First-principles data

According to LAK on r2SCAN geometries, an O atom (bonded to 1 In, 1 Ga and 1 Zn; 2.22 Å from the defect) at an O vacancy (charge +2; the missing O was bonded to 3 In and 1 Zn; nearest metals In at 2.1 Å, In at 2.4 Å, Zn at 2.5 Å, In at 2.8 Å and Zn at 3.1 Å) in amorphous In-Ga-Zn-O (In:Ga:Zn = 2:1:1) (remark: such values missed their lab check; a learned potential made the glass; includes a lasting rearrangement of the glass) has a ¹⁷O quadrupole coupling constant (C_Q) of 4.65 MHz.

According to r2SCAN on HSE06 geometries, substitutional P on the Si site in Si2N2O (disilicon dinitride oxide) [Cmc21, no. 36] (charge -2, spin 1/2, about C1 symmetry, nucleus: Si with 1 O at 1.63 Å and 3 N at 1.72 to 1.76 Å, 3.13 Å from the atom with the most spin) (remark: this charge is never the stable one; the isotropic part lacks core polarization) has an A_iso(²⁹Si) of -12.2 MHz and an A_dip(²⁹Si) (A∥ = A_iso + 2A_dip) of -1.48 MHz.